Calculations on BaSr₂CaO₄ [Cmmm, orthorhombic] ((001) in-plane biaxial strain of -1.6%) with GGA-PBEsol yield a low-frequency dielectric constant of 23.6.

Calculations on NaScSeTe [R3m] with GGA-PBEsol (remark: doubtful) yield a low-frequency dielectric constant of 19.0.

Calculations on MgSnP₂O₈ [C2/m, monoclinic] ((100) in-plane biaxial strain of -0.5%) with r²SCAN yield a low-frequency dielectric constant of 7.7.

With GGA-PBEsol, we obtain for Ga2Te3 [I41md] (-1.5% biaxial strain in the (001) plane) (remark: doubtful) a low-frequency dielectric constant of 11.1.

Calculations on SrZn₂P₂ [I4/mmm, tetragonal] with SOGGA11 (remark: doubtful) yield a low-frequency dielectric constant of 29.2.

Calculations on SrHOI [P6₃mc, hexagonal] (pressurized to 1.5 GPa) with r²SCAN yield a low-frequency dielectric constant of 6.6.

Calculations on RuP₄ [C222₁, orthorhombic] with GGA-PBEsol yield a low-frequency dielectric constant of 23.9.

Calculations on Zn₂SnSe₄ [I4̄, tetragonal] (pressurized to 1.5 GPa) with GGA-PBEsol (remark: doubtful) yield a low-frequency dielectric constant of 12.3.

With GGA-PBEsol, we obtain for Sr₄YSc₇O₁₆ [Pm, monoclinic] (pressurized to 4 GPa) a low-frequency dielectric constant of 18.7.

Calculations on LaBiO₂Te [I4mm, tetragonal] with GGA-PBEsol (remark: doubtful) yield a low-frequency dielectric constant of 58.2.

Calculations on CuAg₂Al₃O₆ [C2/m, monoclinic] with GGA-PBEsol yield a low-frequency dielectric constant of 10.3.

Calculations on KRbMgZn2Se4 [Cm] with GGA-PBEsol yield a low-frequency dielectric constant of 14.5.

Calculations on Bi₂ScAlO₆ [R3, rhombohedral] (+1.5% equibiaxial strain in (0001), other strain components zero) with r²SCAN yield a low-frequency dielectric constant of 35.4.

Calculations on Li₃Lu₂ScTe₆ [P3̄1m, trigonal] with r²SCAN yield a low-frequency dielectric constant of 19.2.

Calculations on LiBC4P4 [P-43m] with GGA-PBEsol yield a low-frequency dielectric constant of 3.9.

With GGA-PBEsol, we obtain for ZrGeO₄ [I4̄m2, tetragonal] a low-frequency dielectric constant of 13.2.

With GGA-PBEsol, we obtain for Ba₅SrSSe₃Te₂ [Cm, monoclinic] a low-frequency dielectric constant of 14.2.

Calculations on Ti4Pt4In2BiSb [I-4] with GGA-PBEsol (remark: doubtful) yield a low-frequency dielectric constant of 27.6.

Calculations on Ga₂S₂Te [I4₁md, tetragonal] ((110) in-plane biaxial strain of -0.75%) with GGA-PBEsol yield a low-frequency dielectric constant of 9.6.

Calculations on BaSrCa₂O₂Se₂ [P3m1, trigonal] with GGA-PBEsol yield a low-frequency dielectric constant of 10.2.

With GGA-PBEsol, we obtain for ScSi₂TaO₈ [I4̄, tetragonal] a low-frequency dielectric constant of 16.6.

Calculations on ordered KI₁.₅Cl₀.₅ [P1̄, triclinic] with r²SCAN yield a low-frequency dielectric constant of 7.5.

Calculations on pyrochlore Lu₂Ti₂O₇ (pressurized to 3 GPa) with r²SCAN yield a low-frequency dielectric constant of 174.7.

With r2SCAN+D3(BJ)-ATM, we obtain for SrGaAlTe₄ [P4/nbm, tetragonal] (remark: doubtful) a low-frequency dielectric constant of 11.1.